Simulation summary

RS-DDH gives SbP3O4F4 (P1) (on the lattice of SbAs3O4F4) a calculated band gap of 5.98 eV.
M08-HX predicts that triclinic Be$_{2}$Al$_{2}$Si$_{2}$P$_{5}$N (P1) (uniaxial strain ∥ [100]: -3.6%) has a calculated band gap of 3.57 eV.
HSE06 gives rhombohedral Ag$_{3}$TaSSe$_{3}$ (R3m) (-2.25% (0001) biaxial strain) a calculated band gap of 2.38 eV.
HSE06 gives tetragonal Cd$_{2}$AgAu$_{5}$ (I4/mmm) a calculated band gap of 0.00 eV.